Simulation summary

Q: What does r2SCAN ΔSCF on r2SCAN+rVV10 geometries give for a surface Ru atom (bonded to O and 9 Ru, and to Br of the adsorbate; 1.1 Å below the adsorbate-free surface's top heavy atom; one of 3 alike) beside reacted HBr (split into Br (on Ru) and H (on Ru)) on (2×2)-O/Ru(0001) (0.25 ML, hcp hollow) (coverage 0.99 per nm²) (remark: other products may be lower)?
A: The Ru 3d5/2 binding energy (referenced to the Fermi level, calibrated to one measured line) is 280.20 eV, the ΔBE(Ru 3d5/2) vs. the substrate peak is 0.21 eV, the Ru 3d5/2 core-level shift excluding final-state screening, relative to the same line of the substrate is 0.25 eV and the relaxation contribution to the Ru 3d5/2 chemical shift with respect to the substrate peak is -0.04 eV.